Simulation summary

ordered CdS₀.₈Se₀.₂ in Cm by vdW-DF-cx → theoretical E_gap 0.81 eV
BaPbZr₂O₆ in Amm2 by r²SCAN (remark: doubtful) → minimum first-shell distance around Pb 2.357 Å, longest Pb–neighbour distance in the first coordination sphere 2.357 Å
Pb₃ZrTi₂O₉ in Pmm2 by GGA-PBEsol → formation energy per atom -2.42 eV per atom
Sr₂Ni₂GeO₇ in P2₁ by PBE+U → average volume per atom 14.9 Å³ per atom